DFT results

At the binary-encounter-Bethe (BEB) theory on Hartree-Fock orbitals with an ωB97M-V threshold level, gaseous IrO2(OH)2 (name: dihydroxodioxoiridium) (remark: not checked against measurements; its ionization threshold is unsure; Hartree-Fock's electronic state may differ from DFT's) shows a 70 eV total electron ionisation (EI) cross-section of 9.49 Å², a 100 eV total electron ionisation (EI) cross-section of 9.91 Å², a 200 eV total electron ionisation (EI) cross-section of 8.73 Å², a 500 eV total electron ionisation (EI) cross-section of 5.58 Å² and a 1000 eV total electron ionisation (EI) cross-section of 3.50 Å².
According to r²SCAN+rVV10, an unsupported (100) slab of rutile TiO₂ (space group P42/mnm) containing 6 cation layers (2×2 cell, with 3 × (O replaced by 2 F) on each face per 54 Å² cell) (remark: not checked against measurements) has a surface energy σ (mean of both faces, relative to the crystal and free HF and H2O at 0 K) of -0.3 J/m2, a reaction energy relative to the bare film per O replaced by 2 F, consuming HF and releasing H₂O (negative if favorable) of -1.619 eV, a vacuum-level difference ΔE_vac between the two sides (absolute value) of 0.01 eV and a ΔIP vs. bare film (bulk VBM reference, mean of both surfaces) of 0.78 eV.